{"compound": "amorphous indium-gallium oxide (1:2 In:Ga)", "system": "Ga atom (bonded to 4 O; 2.85 Å from the defect) at an O vacancy holding two H (charge +2; as one H on metal and a hydroxyl; the missing O was bonded to 2 Ga; nearest metals Ga at 1.8 Å, Ga at 2.0 Å, Ga at 2.7 Å, In at 3.3 Å and In at 3.5 Å)", "method": "r²SCAN", "remark": "not checked against measurements; a learned potential made the glass; without the cell's charged background, about 0.2 eV higher per unit of positive charge; with the core hole its sign may differ", "Ga 1s XPS binding energy shift (initial-state approximation) referenced to the mean of all Ga sites in the defect-free film [eV]": 0.63, "Ga 1s binding energy shift in the initial-state approximation, relative to the same atom without the defect [eV]": 0.49}
{"compound": "amorphous In-Zn oxide (In:Zn = 2:1)", "system": "In atom (bonded to 6 O at 2.10 to 2.32 Å), defect-free, quenched sample 7", "method": "LAK on r2SCAN geometries", "remark": "such values missed their lab check, which had only other elements; a learned potential made the glass; the sign means little, as η is near 1", "C_Q(¹¹⁵In) [MHz]": -159}
{"compound": "the reaction SiHCl3* → SiHCl2* + Cl* on Si-terminated NbSi2(10-12) precovered with 7.8 CH3 per nm²", "system": "1.53 nm² cell", "method": "r2SCAN+rVV10//rev-vdW-DF2", "remark": "not checked against measurements; the surface itself rearranges; may include a further rebuilding of the surface", "energy change of the surface reaction, each species adsorbed on its own [eV]": -0.08}
{"compound": "tetragonal strontium titanate", "space_group": "I4/mcm, #140", "system": "Ru substituting for Ti, charge 0, spin 1, about C1 symmetry, nucleus: Ti with 6 O at 1.87 to 2.04 Å, 3.92 Å from the atom with the most spin", "method": "DD-PBE0 on HSE06 geometries", "remark": "some of the distortion may be the host's own", "net spin within the atom's Voronoi cell [electrons]": 0.008}